First-principles data

Crystal  Space group  Case  Method  Work function [eV]
trigonal WMoSi$_{2}$C$_{4}$  P3m1  (11$\bar{2}$0) facet, 6.2 Å film  r2SCAN  4.7
rhombohedral Zr$_{6}$RuIn  R$\bar{3}$  (10$\bar{1}$0) facet, 9.3 Å film  r2SCAN  3.6